GGA-PBEsol gives a (11-20)-oriented Zr2Ni3Sn2 surface (R3m, rhombohedral) (4.3 Å thick layer) a surface energy of 1.73 J/m².

DFT-LDA gives a (10-11)-oriented AlB2 surface (P6/mmm, hexagonal) (6.1 Å thick layer) (remark: doubtful: it includes the strain energy of another functional's geometry) a surface energy of 2.02 J/m².

WC gives the (110) surface of LiMgN (F-43m) (5.3 Å film) (remark: doubtful: it includes the strain energy of another functional's geometry) a surface energy of 1.48 J/m².

PET-OMat-S (machine-learned potential) predicts that a (110)-oriented TaNbVW surface (F-43m, cubic) (9.0 Å thick layer) has a surface energy of 2.36 J/m².

r2SCAN+D3(BJ)-ATM+SOC gives a (110)-oriented LiNbOsSn surface (F-43m, cubic) (11.1 Å thick layer) (remark: doubtful: it includes the strain energy of another functional's geometry) a surface energy of 2.31 J/m².

EAM (force field) predicts that a (100)-oriented Ta4Co5 surface (I4/mmm, tetragonal) (16.0 Å thick layer) has a surface energy of 2.27 J/m².

PET-OMAD-S+D3(BJ) (machine-learned potential) predicts that a (001)-oriented BaCuAs surface (P213, cubic) (13.2 Å thick layer) has a surface energy of 1.02 J/m².

r²SCAN gives a (100)-oriented SrPdRuGe2 surface (I-4m2, tetragonal) (4.2 Å thick layer) a surface energy of 1.33 J/m².

rev-vdW-DF2 predicts that the (010) surface of La2AlSi (Pmc21) (18.2 Å film) (remark: doubtful: it includes the strain energy of another functional's geometry) has a surface energy of 1.23 J/m².

DFT-LDA gives a (11-20)-oriented YTlGeBr6 surface (P312, trigonal) (7.2 Å thick layer) (remark: doubtful: it includes the strain energy of another functional's geometry) a surface energy of 0.21 J/m².

GGA-PBEsol gives a (110)-oriented ordered Hf0.5Ti0.5Te2 surface (Imma, orthorhombic) (11.0 Å thick layer) a surface energy of 0.45 J/m².

HSE12s predicts that a (100)-oriented InPO4 surface (I-4, tetragonal) (5.2 Å thick layer) (remark: doubtful: it includes the strain energy of another functional's geometry) has a surface energy of 0.39 J/m².

r²SCAN gives a (100)-oriented Au4InSnSb2 surface (I4/mmm, tetragonal) (8.5 Å thick layer) a surface energy of 0.41 J/m².

DFT-LDA predicts that a (110)-oriented Ag2HgGeSe2Te2 surface (Fmm2, orthorhombic) (15.3 Å thick layer) (remark: doubtful: it includes the strain energy of another functional's geometry) has a surface energy of 0.43 J/m².

DFT-LDA gives a (101)-oriented SrRh2Sn2 surface (I4/mmm, tetragonal) (8.2 Å thick layer) (remark: doubtful: it includes the strain energy of another functional's geometry) a surface energy of 1.42 J/m².

GGA-PBEsol gives a (100)-oriented perovskite GdVO3 surface (11.2 Å thick layer) (remark: not the ground state) a surface energy of 1.38 J/m².